First-principles data

According to SOGGA, In6AlAs6Sb (R3m) has a formation energy of -0.13 eV/atom.